First-principles data

crystal; case; method; remark; result
Si-C bond cleavage of the SiF3-C2H5 cluster by F⁻ in aqueous solution (pristine or plasma-exposed low-k film model); with 3 extra explicit water molecules and 1 M etchant, via an associative route; LC-ωPBE-D3(BJ)/SMD//B3LYP-D4; this method missed its lab check; "Gibbs free energy of activation ΔG‡ at 25 °C for the greatest climb from the reactants or any previously reached minimum (whether or not on the path) 129.6 kJ/mol; decadic logarithm of the Eyring–Polanyi rate per bond in s⁻¹ at 25 °C with etchant at 1 mol dm⁻³ -9.9"
HF2⁻-induced Si–Si cleavage of SiF3-SiH2F in water (cluster model for Si); with 3 extra explicit water molecules and 1 M etchant, via an associative route other than the lowest route identified; LC-ωPBE-D3(BJ)/SMD//B3LYP-D4; this method missed its lab check; Gibbs energy of activation at 25 °C taken as the largest increase from the reactants or any preceding minimum 81.2 kJ/mol
the aqueous cleavage of the Si-C bond of Si(OH)2-CH2 in the ring Si(OH)2CH2(SiH2CH2) (a cluster model of SiC or SiCO) by HF2⁻; 3 further explicit waters, etchant at 1 mol/L, associative path; r2SCAN-D4/SMD//B3LYP-D4; this method missed its lab check; "Gibbs energy of activation at 25 °C taken as the largest increase from the reactants or any preceding minimum 69.2 kJ/mol; decadic logarithm of the Eyring–Polanyi rate per bond in s⁻¹ at 25 °C with etchant at 1 mol dm⁻³ 0.7"
the aqueous cleavage of the Hf-O bond of Hf(OH)3-OHf(OH)3 (a cluster model of HfO2) by F⁻; 6 further explicit waters, etchant at 1 mol/L, a path on which the metal first binds the new group; r2SCAN-D4/SMD//B3LYP-D4; "this method missed its lab check; the metal has fewer neighbors than in many solids, so may react far more easily than its film; the metal may hold too few waters; ωB97M-V's barriers on metals are below measured ones; forms with a further bridge, which can be much lower, were left out"; "Gibbs energy of activation at 25 °C taken as the largest increase from the reactants or any preceding minimum 43.0 kJ/mol; decadic logarithm of the Eyring–Polanyi rate per bond in s⁻¹ at 25 °C with etchant at 1 mol dm⁻³ 5.3"